Calculated properties

optB88-vdW//rev-vdW-DF2 gives the reaction N2O* → NO* + N* on Mo(110) precovered with 1.1 PhMe per nm² (1.75 nm² cell) (remark: not checked against measurements; an adsorbed state may be short-lived; it may split as it lands) an energy change of the surface reaction, each species adsorbed on its own of -2.71 eV.
PBEsol on rescaled r²SCAN geometries gives a single H atom inserted into amorphous Ru72B28 (in one cell, at the highest saddle of the easiest endless path, with nearby atoms Ru 1.71, Ru 1.74, Ru 1.76, B 1.93 Å away, without zero-point energy) (remark: the same calculation in r2SCAN missed its lab check on diffusion barriers; for H in metallic glasses such barriers are mostly above the measured ones; a learned potential made the glass) a permeation activation energy EP per atom with respect to H2 gas of 0.51 eV and a diffusion activation energy ED of 0.73 eV.
r²SCAN on HSE06 geometries gives the H–Ti complex (H_i–Ti_Hf) in ordered Hf0.5Zr0.5O2 (No. 7) (polar orthorhombic phase, Hf and Zr in alternate (001) planes, charge -3, spin 1, about C1 symmetry, nucleus: O with 1 Hf at 2.00 Å, 1 Zr at 2.08 Å and 1 Ti at 2.22 Å, 2.22 Å from the atom with the most spin) an oxygen-17 quadrupole coupling constant (QCC) of 1.16 MHz and a Voronoi spin population of the atom of 0.033 electrons.
rev-vdW-DF2 gives the reaction cyclo[C(CH2CH3)CH2CH2CH2CH2]* → cyclo[C(CH2CH3)CH2CH2CH2CH]* + H* on Al-terminated NiAl(100) (remark: this method missed its lab check) a forward activation barrier from the adsorbed reactant of 0.99 eV.
DFT (r2SCAN) gives an O atom (bonded to 3 Ga; 2.93 Å from the defect) at an O vacancy holding two H (charge +2; as one H on metal and a hydroxyl; the missing O was bonded to 2 Ga and 1 Zn; nearest metals Ga at 1.8 Å, Ga at 1.9 Å, Zn at 3.2 Å, Ga at 3.4 Å and Ga at 3.5 Å) in amorphous Ga-Zn-O with Ga:Zn = 2:1 (remark: not checked against measurements; a learned potential made the glass; without the cell's charged background, about 0.2 eV higher per unit of positive charge; with the core hole its sign may differ) an initial-state O 1s binding energy relative to the average for oxygen in the defect-free film of 0.28 eV and an initial-state oxygen 1s core-electron binding energy minus that of the same atom without the defect of 0.10 eV.
r²SCAN+rVV10 predicts that Cl/Au(111) with 4.6 Cl atoms nm⁻² adsorbed on the originally clean surface (0.87 nm² cell) (remark: from a provisional projection) has a mean ICOHP per Cl–Au bond for Cl adsorbed in an fcc hollow and coordinated to 3 Au of -0.93 eV and a mean Cl–Au bond index ICOBI at the fcc adsorption site (added Cl coordinated by 3 Au) of 0.16.
RPBE on r²SCAN geometries predicts that substitutional Rh on the C site in TaC (No. 225) (rich limits set by the pure elements or spontaneous vacancies, ignoring other compounds) (remark: not checked against measurements) has a dissolution energy of Rh from bulk Rh (Ta-rich) of 3.57 eV and a dissolution energy of Rh from bulk Rh (C-rich) of 3.99 eV.
r²SCAN+rVV10 gives one H2O molecule in CaMgSi2O6 in the amorphous state (at one cell's lowest site, centred 2.16 Å from the nearest atom of the undisturbed glass, closest contact H to O 1.51 Å, at rest) (remark: a learned potential made the glass; bonds of the glass change; for the intact gas, which may also react with the glass) a highest harmonic frequency of the guest (host atoms fixed) of 3650 cm^-1, a 2nd largest harmonic wavenumber of the guest species with the host immobilized of 2670 cm^-1, a 3rd highest guest harmonic frequency in the frozen-host approximation of 1590 cm^-1, a 4th highest harmonic vibrational wavenumber of the guest in the rigid glass of 1050 cm^-1, a 5th highest harmonic vibrational wavenumber of the guest in the rigid glass of 820 cm^-1 and a 6th highest harmonic vibrational wavenumber of the guest in the rigid glass of 580 cm^-1.
DFT (PBEsol) gives atomic I_ads on the (111) face of Cu (No. 225) (unreconstructed, with the A step (close-packed, with a square microfacet), on the vicinal (557) surface with terraces 12.4 Å wide, one I per 7.6 Å of step, with I at the step, bonded to 2 Cu of the step's edge, 2 Cu of the step's foot and 1 Cu of the terrace) (remark: not checked against measurements) an energy relative to the most stable terrace site of -0.14 eV.
r²SCAN molecular dynamics predicts that the Al knock-on in Al2O3 (corundum structure, bonded to 6 O, 190-atom cell at 0 K, kicked along [0.22 -0.47 0.25 1], 41° from pointing at a bonded neighbour, on a line that passes 0.7 Å from the Al atom 2.6 Å ahead, one trajectory after a recoil of 39.1 eV) has an instantaneous KE of the primary recoil (t = 36.32 fs) of 0.08 eV, an instantaneous KE of the primary recoil (t = 54.84 fs) of 0.72 eV, an instantaneous KE of the primary recoil (t = 80.67 fs) of 0.20 eV, an instantaneous KE of the primary recoil (t = 120.81 fs) of 1.14 eV, an instantaneous KE of the primary recoil (t = 182.57 fs) of 0.11 eV and an instantaneous KE of the primary recoil (t = 271.43 fs) of 0.17 eV.
PBEsol on r²SCAN geometries gives Si-for-Pd substitution in amorphous Pd80Si20 (mean over sites) (remark: the same calculation in r2SCAN missed its lab check; a learned potential made the glass; some hops differ from the host atom's; only 2 sites gave a value; sites were chosen for an easy hop of the host's atom) a vacancy-hop activation energy relative to Pd self-diffusion (migration barrier difference minus binding energy) of -0.38 eV.
DFT (r2SCAN) gives Zr on Al's site in InAlP2 (P-4m2) a zirconium Bader net charge at a total defect charge of +1 of 1.90 e and a zirconium Bader net charge at a total defect charge of -1 of 1.46 e.
optB86b-vdW on r²SCAN geometries gives Co migration by the vacancy mechanism in Mo3Al (Pm-3n) (on Mo's site, paired with a vacancy of Mo) (remark: the same calculation in r2SCAN missed its lab check; an upper bound) an activation energy for diffusion with a frozen-in vacancy concentration of 2.42 eV.
RPBE predicts that an O vacancy near the SiO2/4H-SiC interface on the polar basal-plane faces (0.4 Å into the amorphous SiO2 from interface 2, the C face, (000-1), of 4H-SiC against SiO2, total charge 0, reaction: Si-C + H2O → Si-OH + H-C) (remark: one path at one site in one model; the top is that of the reactants' approach, before the bond breaks; not checked against measurements) has a transition-state energy, ETS, with the bare neutral site and H2O in the gas phase as the energy zero of 2.04 eV.
ωB97M-V//ωB97X-D3(BJ) predicts that gaseous Pd(OH)(hfac) (name: (hexafluoroacetylacetonato)(hydroxo)palladium) has a contribution of oxygen 2p atomic orbitals to the molecular orbital that loses an electron on vertical ionization of 64 %, a contribution of palladium 4d atomic orbitals to the molecular orbital that loses an electron on vertical ionization of 32 % and an rms radius of the hole orbital for vertical ionization of 1.5 angstrom.
hybrid DFT (HSE06) gives the Zr–Ba complex (Zr_Hf–Ba_Hf) in monoclinic HfO2 (No. 14) (charge -1, spin 1/2, about C1 symmetry, nucleus: Hf with 7 O at 1.98 to 2.31 Å, 2.29 Å from the atom with the most spin) (remark: this charge is never the stable one; the isotropic part lacks core polarization) an A_iso(¹⁷⁷Hf) of -20.0 MHz and a ¹⁷⁷Hf anisotropic hyperfine parameter b (A∥ = a + 2b) of -0.64 MHz.
CCSD(T) with a fixed core hole on r²SCAN+rVV10 geometries predicts that a C atom (bonded to H and N) of gaseous hydrogen cyanide (HCN) (isolated molecule) has a C 1s BE shift from C with 4 bonded H neighbors in CH4 vapor of 2.60 eV.
r²SCAN-D4//ωB97X-D3(BJ) gives the gas-phase dissociative ionization e⁻ + SiF3(NMe2) → SiF3 + NMe2⁺ (rearranged) + 2 e⁻ (remark: not checked against measurements) a 0 K thermochemical threshold energy of 10.16 eV.
r²SCAN with HSE06 band edges gives substitutional Rh on the Al site in YAl3N4 (No. 8) (an ordered alloy, on the 2a site with 4 N neighbours at a mean 1.95 Å, in the growth that favours it most, with chemical potentials relative to the elements of -0.1 eV for Rh and -2.23 eV for Al) (remark: the host itself is unstable; the chemical potentials are unsure; an unsure finite-size correction; not checked against measurements) a defect formation energy at the valence band maximum (q = -4) of 16.54 eV.
r²SCAN+rVV10//rev-vdW-DF2 predicts that the reaction Si(CH3)3(OC(CH3)(CHC(CH3)(O)))* → acac* + Si(CH3)3* on Co(0001) (acac: acetylacetonate) (remark: the same calculation in rev-vdW-DF2 missed its lab check) has a forward activation barrier from the adsorbed reactant of 1.08 eV and an apparent activation barrier, referenced to the gas-phase reactant of -1.20 eV.
HSE06-D3(BJ)//r²SCAN+rVV10 with a ωB97M-V cluster correction predicts that the reaction Si-H* + InMe3 → Si-InMe2* + CH4 (ligand exchange on a hydrogen-ended surface) on 4H-SiC(0001) with one hydrogen atom on every top Si atom (0.98 nm² cell) (remark: not checked against measurements; on the hexagonally stacked one of this polytype's two terraces) has an activation energy Ea measured from the adsorbed state of 2.02 eV, a saddle-point energy relative to the reactant asymptote of 1.46 eV, an Ea,rev (from adsorbed products) of 2.64 eV and an overall Ea (max. rise from any state to a later state, incl. desorption) of 2.02 eV.
harmonic transition-state theory on r²SCAN+rVV10//rev-vdW-DF2 gives on-surface decomposition Co(CH3C(O)CC(CH3)O)* → Co* + CH3C(O)CC(CH3)O* over Co/Si-terminated CoSi2(110) (remark: the same calculation in rev-vdW-DF2 missed its lab check on barriers; the barrier may be too low, as DFT didn't follow the whole path) a log10(k1/s⁻¹), forward step, T = 200 °C of 8.7, a log10(k1/s⁻¹), forward step, T = 300 °C of 9.4 and a log10(k1/s⁻¹), forward step, T = 400 °C of 9.9.
ωB97M-V/C-PCM//B3LYP-D4 predicts that the aqueous cleavage of the Si-O bond of Si(C2H5)(CH3)2-OSiH3 (a cluster model of a silylated oxide or low-k film) by HF (3 further explicit waters, etchant at 1 mol/L, direct path with no adduct) (remark: this method missed its lab check) has a Δ‡G at 25 °C (greatest increase from the reactants or any preceding local minimum) of 119.5 kJ/mol and a common logarithm of the transition-state theory (TST) rate per bond per second in 1 molar etchant at 25 °C of -8.1.
RPBE at r²SCAN's lattice predicts that the N–Al complex (N_O–Al_Y) in cubic Y2O3 (charge -1, C1 symmetry) has an average distance between the defect Al atom and 3 neighboring O atoms of 1.906 angstrom and a nitrogen–aluminum bond distance in the defect center of 1.922 angstrom.